DFT results

We ran HSE06 on La2W2O9 (P-1) and found that its calculated maximum gap around the Fermi energy is 4.634 eV and its calculated ε(lowest unoccupied) − ε(highest occupied) is 4.634 eV.

When MgCdZnS3 (Cm) is calculated with HSE06, the calculated maximum gap around the Fermi energy is 3.142 eV and the calculated ε(lowest unoccupied) − ε(highest occupied) is 3.142 eV.

We ran RS-DDH on a neutral Br vacancy (site 2 of 2) in Cs4HClBr2 (P2/m) (32-atom cell) and found that its calculated maximum gap around the Fermi energy is 3.129 eV, its calculated ε(lowest unoccupied) − ε(highest occupied) is 2.042 eV, its total magnetic moment per cell is 1 μB and its maximum site-projected spin moment is 0.017 μB.

We ran HSE06 on BaZn2B2O6 (P-1) and found that its calculated maximum gap around the Fermi energy is 4.919 eV and its calculated ε(lowest unoccupied) − ε(highest occupied) is 4.919 eV.